At the scalar-relativistic Hartree-Fock level, a two-atom system of uncharged Be and Na in free space (lowest-energy state found, separate α and β spatial orbitals) (remark: unlike r2SCAN's) shows a N↑ − N↓ at 0.07 Å separation of 3, a N↑ − N↓ at 0.1 Å separation of 3, a N↑ − N↓ at 1.2 Å separation of 3 and a N↑ − N↓ at 1.3 Å separation of 3. According to scalar-relativistic LDA, a two-atom system of uncharged Ne and Xe in free space (lowest-energy state found, separate α and β spatial orbitals) (remark: unlike r2SCAN's) has a N↑ − N↓ at 0.2 Å separation of 0.00. According to scalar-relativistic Hartree-Fock, a two-atom system of uncharged Ca and Y in free space (lowest-energy state found, separate α and β spatial orbitals) (remark: unlike r2SCAN's) has a N↑ − N↓ at 0.25 Å separation of 5, a N↑ − N↓ at 1.2 Å separation of 5, a N↑ − N↓ at 2.2 Å separation of 1 and a N↑ − N↓ at 2.4 Å separation of 1. At the scalar-relativistic r2SCAN level, a two-atom system of uncharged H and Ir in free space (lowest-energy state found, separate α and β spatial orbitals) (remark: spin-contaminated, so the true ground state's may differ) shows a N↑ − N↓ at 0.6 Å separation of 0.00, a N↑ − N↓ at 0.7 Å separation of 0.00 and a N↑ − N↓ at 0.8 Å separation of 0.00. At the scalar-relativistic ωB97M-V level, a two-atom system of uncharged He and In in free space (lowest-energy state found, separate α and β spatial orbitals) (remark: unlike r2SCAN's) shows a N↑ − N↓ at 0.3 Å separation of 1, a N↑ − N↓ at 0.35 Å separation of 1, a N↑ − N↓ at 0.4 Å separation of 1, a N↑ − N↓ at 0.45 Å separation of 1, a N↑ − N↓ at 0.5 Å separation of 1 and a N↑ − N↓ at 0.6 Å separation of 1. At the scalar-relativistic r2SCAN level, a two-atom system of uncharged Si and Zr in free space (lowest-energy state found, separate α and β spatial orbitals) (remark: spin-contaminated, so the true ground state's may differ) shows a N↑ − N↓ at 2.2 Å separation of 0.00. According to scalar-relativistic MP2, an isolated pair of neutral B and Bi atoms (lowest electronic state found, spin-unrestricted) (remark: unlike r2SCAN's) has a N↑ − N↓ at 1.8 Å separation of 0.00 and a N↑ − N↓ at 2 Å separation of 0.00. At the scalar-relativistic CCSD(T) level, an isolated pair of neutral Ni and Te atoms (lowest electronic state found, spin-unrestricted) (remark: unlike r2SCAN's) shows a N↑ − N↓ at 0.3 Å separation of 0.00 and a N↑ − N↓ at 1.2 Å separation of 0.00. According to scalar-relativistic PBE0, a two-atom system of uncharged K and Nb in free space (lowest-energy state found, separate α and β spatial orbitals) (remark: unlike r2SCAN's) has a N↑ − N↓ at 0.3 Å separation of 4, a N↑ − N↓ at 0.6 Å separation of 0.00 and a N↑ − N↓ at 2 Å separation of 4. According to scalar-relativistic Hartree-Fock, the Mg–Mg pair (neutral atoms, isolated) (lowest-energy state found, separate α and β spatial orbitals) (remark: unlike r2SCAN's) has a N↑ − N↓ at 0.1 Å separation of 2 and a N↑ − N↓ at 2.2 Å separation of 2. According to scalar-relativistic r2SCAN, a two-atom system of uncharged Be and Cd in free space (lowest-energy state found, separate α and β spatial orbitals) has a N↑ − N↓ at 0.4 Å separation of 2, a N↑ − N↓ at 0.45 Å separation of 2, a N↑ − N↓ at 0.5 Å separation of 2, a N↑ − N↓ at 0.6 Å separation of 2, a N↑ − N↓ at 0.7 Å separation of 2 and a N↑ − N↓ at 0.8 Å separation of 2. At the scalar-relativistic r2SCAN level, a two-atom system of uncharged Rb and Zr in free space (lowest-energy state found, separate α and β spatial orbitals) (remark: spin-contaminated, so the true ground state's may differ) shows a N↑ − N↓ at 1.5 Å separation of 3. According to scalar-relativistic r2SCAN, an isolated pair of neutral Ga atoms (lowest electronic state found, spin-unrestricted) has a N↑ − N↓ at 2 Å separation of 2 and a N↑ − N↓ at 2.2 Å separation of 2. At the scalar-relativistic r2SCAN level, a two-atom system of uncharged P and Cr in free space (lowest-energy state found, separate α and β spatial orbitals) shows a N↑ − N↓ at 1.3 Å separation of 3, a N↑ − N↓ at 1.4 Å separation of 3, a N↑ − N↓ at 1.5 Å separation of 3 and a N↑ − N↓ at 1.6 Å separation of 3. At the scalar-relativistic ωB97M-V level, an isolated pair of neutral P and Ba atoms (lowest electronic state found, spin-unrestricted) (remark: unlike r2SCAN's) shows a N↑ − N↓ at 0.25 Å separation of 5 and a N↑ − N↓ at 1 Å separation of 1. At the scalar-relativistic r2SCAN level, a two-atom system of uncharged He and Pt in free space (lowest-energy state found, separate α and β spatial orbitals) shows a N↑ − N↓ at 1.4 Å separation of 0.00, a N↑ − N↓ at 1.5 Å separation of 0.00, a N↑ − N↓ at 1.6 Å separation of 0.00, a N↑ − N↓ at 1.8 Å separation of 2, a N↑ − N↓ at 2 Å separation of 2 and a N↑ − N↓ at 2.2 Å separation of 2. At the scalar-relativistic r2SCAN level, a two-atom system of uncharged Ga and Nb in free space (lowest-energy state found, separate α and β spatial orbitals) shows a N↑ − N↓ at 0.3 Å separation of 0.00, a N↑ − N↓ at 0.35 Å separation of 0.00, a N↑ − N↓ at 0.4 Å separation of 0.00, a N↑ − N↓ at 0.45 Å separation of 0.00, a N↑ − N↓ at 0.5 Å separation of 0.00 and a N↑ − N↓ at 0.6 Å separation of 2. At the scalar-relativistic LDA level, an isolated pair of neutral Ne and W atoms (lowest electronic state found, spin-unrestricted) (remark: unlike r2SCAN's) shows a N↑ − N↓ at 2 Å separation of 4. According to scalar-relativistic r2SCAN, a two-atom system of uncharged Pd and Hf in free space (lowest-energy state found, separate α and β spatial orbitals) has a N↑ − N↓ at 1.5 Å separation of 2, a N↑ − N↓ at 1.6 Å separation of 2, a N↑ − N↓ at 1.8 Å separation of 2, a N↑ − N↓ at 2 Å separation of 2 and a N↑ − N↓ at 2.2 Å separation of 2. At the scalar-relativistic ωB97M-V level, an isolated pair of neutral K and Mo atoms (lowest electronic state found, spin-unrestricted) (remark: unlike r2SCAN's) shows a N↑ − N↓ at 1 Å separation of 1 and a N↑ − N↓ at 1.8 Å separation of 3. At the scalar-relativistic r2SCAN level, a two-atom system of uncharged Br and Tl in free space (lowest-energy state found, separate α and β spatial orbitals) shows a N↑ − N↓ at 0.35 Å separation of 0.00, a N↑ − N↓ at 0.4 Å separation of 4, a N↑ − N↓ at 0.6 Å separation of 2, a N↑ − N↓ at 0.7 Å separation of 2, a N↑ − N↓ at 0.8 Å separation of 0.00 and a N↑ − N↓ at 0.9 Å separation of 0.00. According to scalar-relativistic r2SCAN, an isolated pair of neutral Ar and Hf atoms (lowest electronic state found, spin-unrestricted) (remark: spin-contaminated, so the true ground state's may differ) has a N↑ − N↓ at 2.2 Å separation of 2 and a N↑ − N↓ at 2.4 Å separation of 2. According to scalar-relativistic Hartree-Fock, a two-atom system of uncharged Cu and Ba in free space (lowest-energy state found, separate α and β spatial orbitals) (remark: unlike r2SCAN's) has a N↑ − N↓ at 1.6 Å separation of 3. At the scalar-relativistic r2SCAN level, a two-atom system of uncharged Ge and Os in free space (lowest-energy state found, separate α and β spatial orbitals) shows a N↑ − N↓ at 0.35 Å separation of 2, a N↑ − N↓ at 0.4 Å separation of 2, a N↑ − N↓ at 0.45 Å separation of 2, a N↑ − N↓ at 0.5 Å separation of 0.00, a N↑ − N↓ at 0.6 Å separation of 0.00 and a N↑ − N↓ at 0.7 Å separation of 0.00. At the scalar-relativistic r2SCAN level, a two-atom system of uncharged Ar and Kr in free space (lowest-energy state found, separate α and β spatial orbitals) shows a N↑ − N↓ at 0.2 Å separation of 0.00, a N↑ − N↓ at 0.25 Å separation of 0.00, a N↑ − N↓ at 0.3 Å separation of 0.00, a N↑ − N↓ at 0.35 Å separation of 0.00, a N↑ − N↓ at 0.4 Å separation of 0.00 and a N↑ − N↓ at 0.45 Å separation of 2. According to scalar-relativistic Hartree-Fock, a two-atom system of uncharged Ca and I in free space (lowest-energy state found, separate α and β spatial orbitals) (remark: unlike r2SCAN's) has a N↑ − N↓ at 1.3 Å separation of 3. At the scalar-relativistic ωB97M-V level, a two-atom system of uncharged Be and Ca in free space (lowest-energy state found, separate α and β spatial orbitals) (remark: unlike r2SCAN's) shows a N↑ − N↓ at 0.125 Å separation of 2, a N↑ − N↓ at 0.3 Å separation of 0.00, a N↑ − N↓ at 2.4 Å separation of 0.00 and a N↑ − N↓ at 2.6 Å separation of 0.00. At the scalar-relativistic CCSD(T) level, a two-atom system of uncharged In and Bi in free space (lowest-energy state found, separate α and β spatial orbitals) (remark: unlike r2SCAN's) shows a N↑ − N↓ at 2.2 Å separation of 0.00. According to scalar-relativistic CCSD(T), an isolated pair of neutral S and Lu atoms (lowest electronic state found, spin-unrestricted) (remark: less sure, as one determinant describes the pair poorly; unlike r2SCAN's) has a N↑ − N↓ at 1.1 Å separation of 1. At the scalar-relativistic r2SCAN level, a two-atom system of uncharged O and Y in free space (lowest-energy state found, separate α and β spatial orbitals) shows a N↑ − N↓ at 0.15 Å separation of 1, a N↑ − N↓ at 0.2 Å separation of 1, a N↑ − N↓ at 0.25 Å separation of 3, a N↑ − N↓ at 0.3 Å separation of 3, a N↑ − N↓ at 0.35 Å separation of 3 and a N↑ − N↓ at 0.4 Å separation of 3. According to scalar-relativistic r2SCAN, an isolated pair of neutral Cs and W atoms (lowest electronic state found, spin-unrestricted) has a N↑ − N↓ at 2.6 Å separation of 5 and a N↑ − N↓ at 2.8 Å separation of 5. At the scalar-relativistic r2SCAN level, an isolated pair of neutral Ti and Cd atoms (lowest electronic state found, spin-unrestricted) shows a N↑ − N↓ at 2.2 Å separation of 4, a N↑ − N↓ at 2.4 Å separation of 4 and a N↑ − N↓ at 2.6 Å separation of 4.